First-principles data

At the r2SCAN+rVV10 level, Se substituting for I (next to 2 Ca and 1 Sr) in a sheet of Sr2CaI6 (1 in 18) shows a net magnetic moment of the simulation cell (spin only) of 1 Bohr magnetons and a highest spin magnetic moment among all atomic sites of 0.603 Bohr magnetons.